Calculated properties

crystal	symmetry	case	functional	remark	result
Mo$_{3}$NbN$_{4}$	No. 156	-	r2SCAN meta-GGA	-	electronic density of states near the Fermi level (within about 0.4 eV) 0.349 states/eV per atom
Cu$_{2}$Ta$_{3}$	No. 139	$\mathrm{W_{Ta}}$ defect (14-fold site), 6.67% W	DFT (PBEsol)	-	electronic density of states near the Fermi level (within about 0.4 eV) 0.535 states/eV per atom
Mg3ZrPd4	P4/mmm	-	BEEF-vdW	-	electronic density of states near the Fermi level (within about 0.4 eV) 0.550 states/eV per atom
Sc4HfN4	I4/m	-	MS-PBEl	-	electronic density of states near the Fermi level (within about 0.4 eV) 0.319 states/eV per atom
AlInZr$_{2}$	No. 139	$\mathrm{Cd_{Al}}$ defect, 1 in 8	r²SCAN+rVV10	-	electronic density of states near the Fermi level (within about 0.4 eV) 0.634 states/eV per atom
V$_{2}$Ta Laves phase	No. 227	$\mathrm{Pb_{V}}$ defect, 1 in 16	SG4	-	electronic density of states near the Fermi level (within about 0.4 eV) 0.917 states/eV per atom
InSnSe3	P-1	neutral Se vacancy (next to 2 In and 1 Sn), 30-atom cell	HSE06 hybrid DFT	doubtful: the average over energy may be far from the value at the Fermi level itself, and can even change the other way	electronic density of states near the Fermi level (within about 0.4 eV) 0.104 states/eV per atom
Ga$_{2}$Nb$_{2}$Ti	No. 127	-	HSEsol	-	electronic density of states near the Fermi level (within about 0.4 eV) 0.551 states/eV per atom
Co$_{8}$NbZr$_{3}$	No. 160	$\mathrm{Ta_{Zr}}$ defect (next to 12 Co, 1 Nb and 3 Zr), 11.1% Ta	HSE06 hybrid DFT	doubtful: the cells may differ in a second way, such as a distortion that only some of them made, so their differences needn't come from the stated change	electronic density of states near the Fermi level (within about 0.4 eV) 0.787 states/eV per atom
AuMn$_{2}$S$_{4}$	No. 227	$\mathrm{Bi_{Au}}$ defect, 1 in 4	MS-B86bl	-	electronic density of states near the Fermi level (within about 0.4 eV) 0.450 states/eV per atom; spin polarization around the Fermi energy -80.70 %; M$_{tot}$ per cell 18 Bohr magnetons; maximum atom-resolved spin moment 2.330 Bohr magnetons
NbW3S6Se2	P-6m2	neutral W vacancy (site 2 of 2), 36-atom cell	rev-vdW-DF2	-	electronic density of states near the Fermi level (within about 0.4 eV) 0.310 states/eV per atom
TiZrAs$_{2}$Te$_{2}$	No. 44	-	r²SCAN+SOC	-	electronic density of states near the Fermi level (within about 0.4 eV) 0.214 states/eV per atom
Mg3Pd12Al	P4/mmm	-	r²SCAN-L	-	electronic density of states near the Fermi level (within about 0.4 eV) 0.822 states/eV per atom
Sr7CaSb2As2	Immm	close pair	MS-PBEl	-	electronic density of states near the Fermi level (within about 0.4 eV) 0.460 states/eV per atom
Ni$_{4}$Pt$_{3}$Ge$_{4}$	No. 156	neutral $\mathrm{V_{Pt}}$ defect (14-fold site), 33-atom cell	BEEF-vdW	-	electronic density of states near the Fermi level (within about 0.4 eV) 0.490 states/eV per atom
Ba3ZrRu2O9	P63/mmc	Bi substituting for Ru, 1 in 4	HSE06 hybrid DFT	doubtful: the cell isn't fully relaxed	electronic density of states near the Fermi level (within about 0.4 eV) 0.111 states/eV per atom
ScNiPt3Au	R3m	-	DFT-LDA	-	electronic density of states near the Fermi level (within about 0.4 eV) 0.730 states/eV per atom
Zn$_{2}$Ca	No. 194	neutral $\mathrm{V_{Zn}}$ defect (6-fold site), 36-atom cell	vdW-DF3-opt1	-	electronic density of states near the Fermi level (within about 0.4 eV) 0.500 states/eV per atom
AlTiZrSc	No. 129	-	r²SCAN+SOC	-	electronic density of states near the Fermi level (within about 0.4 eV) 0.965 states/eV per atom
RhIrY$_{2}$	No. 225	-	DFT (PBEsol)	-	electronic density of states near the Fermi level (within about 0.4 eV) 0.401 states/eV per atom
Ni$_{7}$Co$_{2}$Sc$_{3}$	No. 12	neutral $\mathrm{Co_{Ni}}$ defect (6-fold site), 36-atom cell	optB88-vdW	-	electronic density of states near the Fermi level (within about 0.4 eV) 1.079 states/eV per atom; spin polarization around the Fermi energy -31.84 %; M$_{tot}$ per cell 10.57 Bohr magnetons; maximum atom-resolved spin moment 1.215 Bohr magnetons
Nb3Ir	Pm-3n	-	TM	-	electronic density of states near the Fermi level (within about 0.4 eV) 0.745 states/eV per atom
Ca3Mg4La	P4/mmm	neutral Ca interstitial, 32-atom cell	optB88-vdW	-	electronic density of states near the Fermi level (within about 0.4 eV) 0.829 states/eV per atom
Pt8Sb	I4/mmm	neutral Pt vacancy (next to 10 Pt and 2 Sb), 27-atom cell	r2SCAN meta-GGA	-	electronic density of states near the Fermi level (within about 0.4 eV) 0.852 states/eV per atom